When the reaction Mo(CH2CHCH2)Cp(CO)2* → Mo(cyclo[CCHCHCHCH])(CH2CHCH2)(CO)2* + H* on Mo(321) precovered with 10.8 O per nm² (1.67 nm² cell) is calculated with r2SCAN+rVV10//rev-vdW-DF2 (remark: the same calculation in rev-vdW-DF2 missed its lab check on clean surfaces' barriers; the barrier may be far too high, as the path may not begin at the reactant's lowest pose; the clean surface was searched harder than the layer; it binds differently on the clean surface), the transition-state destabilization relative to the clean surface, both energies referenced to the gas (positive = less stable) is 5.21 eV.

We ran r2SCAN meta-GGA on the carbon-magnesium pair (C_Si–Mg_Si) in 4H-SiC (in its lowest form at each charge) (remark: not checked against measurements) and found that its defect relaxation volume in charge state -2 at E_F = E_VBM is -1.9 Å^3, its ΔV_rel (q = -2, E_F = E_C) is -2.6 Å^3, its formation energy shift per percent of tensile biaxial (001) strain, q = -2, at E_F = E_V is 87 meV/%, its strain derivative of the defect formation energy for uniaxial stress along [100] (tensile strain positive), charge state -2, E_F at the VBM, minimum over defect orientations is 9 meV/% and its max ∂E_form/∂ε for [100] uniaxial stress, tension positive, maximum taken over orientations, charge state q = -2, ε_F = VBM is 53 meV/%.

We ran harmonic transition-state theory on RPBE//rev-vdW-DF2 on H elimination from adsorbed Si3H8 to adsorbed SiH3SiHSiH3 on Si-terminated RhSi(011) (MnP-type, lattice axes b < a < c) carrying 8.8 Cl/nm² (1.58 nm² cell) (remark: the barrier may be far too high, as the path may not begin at the reactant's lowest pose; the layer rearranges into a higher form than its reference, and a lower one may exist; the barrier may be too low, as DFT didn't follow the whole path) and found that its log10 of the reactive sticking coefficient at 300 °C, neglecting site blocking by the layer is -24.9.

When the band of the Mo-O stretch of O bonded to Mo (one mode per cell) at the reacting site after the step O-H* + MoO2Cl2 → O-MoO2Cl* + HCl on hydroxylated h-La2O3(0001) slab carrying 10.0 OH groups per nm² (1.2 nm² cell) is calculated with r2SCAN+rVV10 (remark: one of several forms of this termination; the product may have lower forms), the average length of the bonds undergoing the stretching vibration is 1.699 Å and the longitudinal Cartesian force constant between the bonded atoms is 46.7 eV/Å².

We ran HSE06 on r2SCAN geometries on Au on Ga's site at the Ga core of the Frank partial of vacancy type in GaAs (F-43m) (Burgers vector 1/3⟨111⟩, line along ⟨110⟩, fault plane (111), lowest core structure found, one defect per 16.0 Å of line) (remark: the same calculation in r2SCAN missed its lab check in Si) and found that its E_b to the dislocation (E_b > 0 attractive), E_F at midgap, q_core = 0, q_bulk = -1 is 1.80 eV, its binding energy to the dislocation in charge state 0 (positive = attractive) is 2.12 eV and its binding energy to the dislocation in charge state -2 (positive = attractive) is 1.16 eV.

We ran r2SCAN meta-GGA on a gallium substitutional on aluminum (Ga_Al) in RuAl (Pm-3m) and found that its Bader charge on Ga is 0.45 e, its Ga magnetic moment is 0 Bohr magnetons, its trace of the relaxation volume tensor is 0.4 Å^3, its closest Ga-Ru contact is 2.58 Å and its closest Ga-Al contact is 3.00 Å.

We ran r2SCAN ΔSCF on r2SCAN+rVV10 geometries on an O atom (in CH3O3Zn; bonded to C, O and Zn) of the adsorbed product of the step O-ZnMe* + O3 → O-Zn(OOOMe)* (earlier: ZnMe2 binds at O-H and loses Me as CH4) on α-cristobalite SiO2(101) with 4.9 single silanols per nm² (coverage 0.61 per nm²) (remark: its lab check passed, but had no case like this; the product may have lower forms) and found that its O 1s core-level shift excluding final-state screening, relative to the same line of the substrate is 2.26 eV.

We ran r2SCAN meta-GGA on Cl at the Cu(111)/α-Al2O3(0001) coincidence interface with O-terminated α-Al2O3 (one solute atom per 0.72 nm², matched at 13:4 surface cells, rotated by 13.9°, Al2O3 strained by -4.2% and -4.2%) (remark: this method missed its lab check; an idealized interface, with no sites tried inside the Al2O3; the host has moments that may be an artifact; the conductor would break within itself first; the fracture surfaces are metastable; the bare oxygen-rich face may have a lower form) and found that its Rice-Wang change in cleavage work per impurity atom (negative when embrittling), impurity left on the Cu side of the cleaved interface is -3.38 eV and its ΔW_sep per unit area, solute staying with the Cu slab on separation is -0.75 J m-2.

When an O atom (neighbours Ga at 1.88 Å (which has 4 O), Zn at 1.96 Å (4 O), Zn at 2.09 Å (4 O), Zn at 2.18 Å (4 O); 2.66 Å from the defect) at an O vacancy (charge +2; the missing O was bonded to 1 Ga and 2 Zn; nearest metals Zn at 2.3 Å, Zn at 2.6 Å, Zn at 2.7 Å, Zn at 2.7 Å and Ga at 3.1 Å) in amorphous Ga-Zn oxide (Ga:Zn = 1:5) (1 eV broadening, energy scale calibrated to ZnO's measured peak) is calculated with r2SCAN with half a core hole (remark: not checked against measurements; a learned potential made the glass; includes a lasting rearrangement of the glass), the O K-edge absorption cross section at the 1st of 5 peaks is 0.90 Mb, the O K-edge XAS peak cross-section (peak 2 of 5) is 1.01 Mb, the peak absorption cross section σ_peak at the oxygen K edge (3rd peak out of 5) is 0.96 Mb, the photoabsorption cross-section σ at O K-edge peak 4 of 5 is 0.92 Mb and the photoabsorption cross-section σ at O K-edge peak 5 of 5 is 0.71 Mb.

We ran RPBE//rev-vdW-DF2 on SiHCl3* on CsCl-structured RuSi(110), Ru/Si-terminated, precovered with 14.4 Si nm⁻² (0.97 nm² cell) (remark: the same calculation in rev-vdW-DF2 missed its lab check on clean surfaces) and found that its adsorption energy ΔE_ads (exothermic negative) is 0.22 eV.

When InAlP2:Zn (P-4m2, [Zn] = 6.8×10²⁰ cm⁻³, 6.25% of Al sites) (ordered alloy, periodic array of neutral dopants, at the undoped r2SCAN lattice, no spin-orbit coupling) is calculated with r2SCAN meta-GGA (remark: not checked against measurements), the Fermi level position below the valence band maximum is 0.193 eV and the E_C − E_F is 2.098 eV.

We ran r2SCAN meta-GGA on a free-standing 0.61 nm thick (001) film of PdSi (Pnma) (8 atomic layers, both faces Si-terminated and cut 0.73 Å above the next Pd layer, 300 K, current along [010]) (remark: not checked against measurements) and found that its width-normalized ballistic conductance at ΔE_F = -0.2 eV is 7.08 G₀/nm, its width-normalized ballistic conductance at ΔE_F = -0.1 eV is 6.65 G₀/nm, its width-normalized ballistic conductance at ΔE_F = +0.1 eV is 5.64 G₀/nm and its width-normalized ballistic conductance at ΔE_F = +0.2 eV is 5.57 G₀/nm.

When an O vacancy near the amorphous-Al2O3/bixbyite-In2O3(001) interface (4.8 Å into the bixbyite In2O3 from interface 2, at a site bonded to 4 In) is calculated with TASK (remark: one site in one model; shallow levels aren't counted), the energetically favoured defect charge with the Fermi level at the VB edge of bixbyite-type In2O3 is 2 e and the ground-state defect charge q for ε_F at the conduction-band minimum of In2O3 (bixbyite) is 0.00 e.

When a silicon-vacancy complex (Si_Ge–Vac_Ge) in Ge (net spin 0 μB at charge 0 and 1 μB at charge -1, in a metastable form at charge -1) is calculated with DD-r2SCAN (remark: the spin is unsure; the pair isn't bound at some charges; depends on the cell's size), the generalised configuration coordinate offset ΔQ between the 0 and -1 charge states is 1.66 amu^½ Å and the peak atomic displacement for the 0/-1 charge-state pair is 0.08 Å.

We ran one-shot HSE06 on r2SCAN+rVV10 orbitals and geometries on an unsupported 4-cation-layer ZrO2 (110) slab cleaved from the centrosymmetric orthorhombic Pbcn phase (indexed on a 5.0 × 5.6 × 5.2 Å cell, with 3 H2O taken up on each face per 39 Å² cell) (remark: the same calculation in r2SCAN+rVV10 missed its lab check; the Pbcn crystal isn't quite a minimum; the bare film is only metastable; it may have no barrier to the lower form; only metastable) and found that its E_ads per H2O on the clean slab (negative if exothermic) is -1.327 eV.

We ran HSE06+D3(BJ)//r2SCAN+rVV10 on a 6-atom Au cluster on hydroxylated monoclinic HfO2(-111), with 2.3 terminal OH and 2.3 bridging OH per nm² (lowest form found, unreacted with the surface) (remark: the same calculation in r2SCAN+rVV10 missed its lab check; rests on an intact structure that is metastable against reacting with the surface; the flat form isn't level) and found that its binding energy per atom relative to isolated adatoms (positive = bound) is 1.42 eV, its binding energy per atom relative to free atoms (positive = bound) is 2.42 eV and its E_frag (4 + 2 atoms, fragments adsorbed) is 0.39 eV.

When the surface step CoCl2* + SiI3* → CoCl* + SiClI3* on the Co/Si-terminated (110) face of CoSi2 is calculated with harmonic transition-state theory on RPBE//rev-vdW-DF2 (remark: close to its periodic image, so may depend on the cell's size; only an estimate, as no saddle converged), the common logarithm of the rate constant of the forward reaction in s⁻¹ per site, at 200 °C and unit coverages is 0.8, the common logarithm of the rate constant of the forward reaction in s⁻¹ per site, at 300 °C and unit coverages is 3.0, the common logarithm of the rate constant of the forward reaction in s⁻¹ per site, at 400 °C and unit coverages is 4.6 and the log10 of the reverse rate constant in s⁻¹ at 300 °C, per site at unit coverages is 4.3.

When diffusion of the N vacancy along the Σ7 (21-30) twin boundary in WC-type TaN is calculated with RPBE (remark: not checked against measurements), the migration barrier E_m, [0001] direction is 2.94 eV, the migration barrier E_m, [4-510] direction is 3.91 eV, the lowest activation energy for migration along the boundary minus that in the bulk is -0.83 eV and the migration barrier in the easiest direction minus the bulk's, plus the segregation energy is -3.47 eV.

We ran r2SCAN with HSE06 band edges on the silicon interstitial (Si_i) in ordered Ga0.25Al0.75P (P-43m) (an ordered alloy, with the pure elements as reservoirs) (remark: a lower state may be missing; not checked against measurements) and found that its ΔH_f (E_F = E_VBM + E_g/2) is 4.09 eV and its equilibrium charge state for a mid-gap Fermi level is 2 e.

We ran r2SCAN+rVV10 on a single Bi adatom on diamond(111):H with every top C atom bearing one H (remark: this method missed its lab check on barriers; a barrier under about 0.01 eV isn't resolved) and found that its hopping barrier along the easiest diffusion direction is 0.000 eV.

We ran DD-PBE0 on HSE06 geometries on the fluorine-nitrogen pair (F_O–N_O) in ZrSiO4 (I4_1/amd) (charge -1, spin 1/2, about Cs symmetry) (remark: this charge is never the stable one) and found that its total spin-up minus spin-down population of the F atoms is 0.04 electrons, its total spin-up minus spin-down population of the N atoms is 0.00 electrons, its total spin-up minus spin-down population of the O atoms is 0.18 electrons, its total spin-up minus spin-down population of the Si atoms is 0.02 electrons and its total spin-up minus spin-down population of the Zr atoms is 0.76 electrons.

We ran harmonic transition-state theory on rev-vdW-DF2 on the reaction AlH2(Cp)* → AlH(Cp)* + H* on Al-terminated Ni2Al3(10-11) (remark: this method missed its lab check on barriers) and found that its log10 of the reverse rate constant in s⁻¹ at 300 °C, per site at unit coverages is 8.6 and its log10 of the reactive sticking probability at 300 °C is 0.0.

When carbon on the oxygen site with added hydrogen near the interface of a-Al2O3 on a-In3GaZn2O8 (2.3 Å into the amorphous In3GaZn2O8 from interface 1) is calculated with TASK (remark: one site in one model; a metastable level in HSE06; the glass itself may hold the carrier; includes a wider rearrangement of the stack; its depth differs with its charge; the same calculation in HSE06 missed its lab check), the defect level (+4/+3) above E_V of a-In3GaZn2O8 is 0.39 eV, the defect level (+2/+1) above E_V of a-In3GaZn2O8 is 0.70 eV and the defect level (+1/0) above E_V of a-In3GaZn2O8 is 1.59 eV.

When one impact of a neutral 25 eV O atom on reconstructed bare β-Si3N4(0001) (incident along the normal, aimed at a point 0.1 Å from the highest Si atom, on a line that passes 0.10 Å from Si 0.6 Å below the top and 1.66 Å from N at the top, slab at 0 K, at the moment of the greatest force on the projectile) is calculated with RPBE on r2SCAN geometries (remark: not checked against measurements; one trajectory, not a mean), the PE vs. resting slab + distant projectile is 17.77 eV.

When amorphous ZnSnO3 with one added Ni atom (mean over cells' lowest sites) is calculated with HSE06 on r2SCAN geometries (remark: not checked against measurements; a learned potential made the glass; charge or spin leaves the guest in some cells), the (+3/+2) charge transition level above the VBM is 0.34 eV.

When the nitrogen-strontium pair (N_O–Sr_La) in rhombohedral LaAlO3 (R-3c) (charge +2) is calculated with r2SCAN meta-GGA (remark: such values missed their lab check), the O 1s BE(defective) − BE(pristine), initial state only, single atom, 2nd highest value of 3 kinds of site at 3.3 Å from the defect centre is 0.44 eV, the initial-state ΔE_B(O 1s), defective minus perfect crystal, for a single atom 3.3 Å from the defect centre (highest signed value of 3 site types there) is 0.71 eV, the initial-state ΔBE(O 1s) vs. defect-free crystal (single atom at r = 3.5 Å from defect center) is 0.47 eV, the initial-state ΔBE(O 1s) vs. defect-free crystal (single atom at r = 3.6 Å from defect center) is 0.01 eV, the initial-state ΔBE(O 1s) vs. defect-free crystal (single atom at r = 3.7 Å from defect center) is 0.06 eV and the initial-state ΔBE(O 1s) vs. defect-free crystal (single atom at r = 3.8 Å from defect center) is 0.64 eV.

When polar orthorhombic (Pca21) HfO2 with Ce on 12.5% of the cation sites (clamped to the polar phase's (001) plane at +2% biaxial strain, in its own lowest orientation, one quasi-random Hf28Ce4O64 cell) is calculated with r2SCAN meta-GGA (remark: not checked against measurements), the pseudocubic lattice parameter, shortest axis is 5.030 Å, the intermediate-length cell edge in the pseudocubic setting is 5.187 Å and the longest edge of the pseudocubic cell is 5.395 Å.

When a Ga atom (bonded to 4 O; 3.67 Å from the defect) at an O vacancy holding one H (charge +1; as H on metal; the missing O was bonded to 1 In, 1 Ga and 1 Zn; nearest metals Zn at 1.9 Å, In at 2.2 Å, In at 3.0 Å, Zn at 3.1 Å and Zn at 3.1 Å) in amorphous In-Ga-Zn-O (In:Ga:Zn = 2:1:3) is calculated with HSE06 on r2SCAN geometries (remark: such values missed their lab check; a learned potential made the glass; includes a lasting rearrangement of the glass; the sign means little, as η is near 1), the ⁷¹Ga quadrupole coupling C_Q (eQV_zz/h) is 23.0 MHz.

When Hf on Al's site next to a vacancy of Al in theta-Al2O3 (C2/m) (charge 0, spin 1, on the Al site with 4 O at a mean 1.77 Å and the Al site with 4 O at a mean 1.77 Å, about Cs symmetry) is calculated with HSE06 hybrid DFT (remark: the ground state is unsure), the total spin-up minus spin-down population of the Al atoms is -0.03 electrons, the total spin-up minus spin-down population of the Hf atoms is 0.00 electrons and the total spin-up minus spin-down population of the O atoms is 2.03 electrons.

We ran ωB97M-V/SMD//B3LYP-D4 with 12 explicit outer waters plus a DLPNO-CCSD(T) correction found without them on the aqueous half-reaction [GeCl3(OH)2]⁻ + 2 H⁺ + 2 e⁻ ⇌ [GeCl3]⁻ + 2 H2O (remark: the method's mean absolute error on like measurements is 0.08 V) and found that its standard reduction potential E° versus the standard hydrogen electrode is 0.09 V.

We ran PBEsol on HSE06 geometries on the hafnium-zirconium pair (Hf_Al–Zr_Al) in AlN (charge +1, spin 1/2, about C1 symmetry, nucleus: Zr with 4 N at 2.04 to 2.10 Å, part of the defect and with the most spin) (remark: hardly checked against measurements for such a metal; the orbital term is left out, and may be large; the isotropic part lacks core polarization) and found that its ⁹¹Zr anisotropic hyperfine coupling constant b (A∥ = a + 2b) is -25.3 MHz.

We ran ωB97X-D3(BJ) on the protonolysis reaction Ta(CH3)3Cl2(g) + CH3OH(g) → Ta(CH3O)(CH3)3Cl(g) + HCl(g) and found that its reacting Ta-Cl bond length in reactant 1 is 2.33 Å, its Mayer bond index for the Ta-Cl bond that reacts in the first reactant is 1.11, its Hirshfeld charge of Ta in the first reactant is 0.68 e, its length of the hydrogen–oxygen bond that reacts in the second reactant is 0.96 Å and its Mayer's bond order for the reacting hydrogen-oxygen bond in the second-listed reactant is 0.98.